Simulation summary

formula  space group  functional  calculated photon energy of the first bright exciton (counted from G0W0's gap) [eV]
TaBi2YBa4O12  P2/m  the Bethe-Salpeter equation (on r²SCAN's bands, from G0W0's gap)  2.02
Zr2Ca3O7  Cmcm  the Bethe-Salpeter equation (on r²SCAN's bands, from G0W0's gap)  5.55